{"compound": "monoclinic Ta3VB4", "space_group": "Cm", "method": "RPA@r2SCAN", "energy relative to the composition-weighted average of TaB and VB in their Cmcm forms [meV/atom]": 30.11}
{"compound": "tetragonal YTi2Co2", "space_group": "I4/mmm", "method": "DFT (r2SCAN)", "calculated bandgap energy [eV]": 0.0}
{"compound": "orthorhombic Mg3NiO4", "space_group": "Cmmm", "system": "neutral Ni monovacancy (V_Ni), calculated in a cell of 32 atoms", "method": "AK13", "net magnetic moment of the simulation cell (spin only) [μ_B]": 3.999, "largest local spin magnetic moment μ_spin [μ_B]": 1.317}
{"compound": "rhombohedral Pt3Ag4", "space_group": "R3", "system": "neutral N interstitial (N_i), silver-rich, 28 atoms/cell", "method": "r2SCAN+SOC", "remark": "doubtful: it includes the strain energy of another functional's geometry", "E_form [eV]": 2.3}
{"compound": "tetragonal Ir8Co", "space_group": "I4/mmm", "method": "MACE-MPA-0 (machine-learned potential)", "compression modulus [GPa]": 396}
{"compound": "CsK3Mg2Pb2", "space_group": "Pm", "method": "PET-OMat-S (machine-learned potential)", "compression modulus [GPa]": 10}
{"compound": "CaZr5N6", "system": "(010) film, thickness ≈ 15 Å, indexed as {110} in the underlying cubic cell, As substituted for the outermost N", "method": "DFT-PBEsol", "avg. NN distance r_NN [Å]": 2.277, "height difference Δz between the highest and lowest atoms [Å]": 14.92, "nearest-neighbor distance between a substituted site and the rest of the film [Å]": 2.563}
{"compound": "BaLaNi2As2", "space_group": "P-3m1", "system": "Pb substituting for As, 1 in 8", "method": "DFT (r2SCAN)", "lattice parameter along the a axis [Å]": 4.182, "lattice parameter c [Å]": 9.060, "⟨d_NN⟩ (dopant site, 3-fold coordination) [Å]": 2.638, "per-atom volume change ΔV/V_0 [%]": 2.868}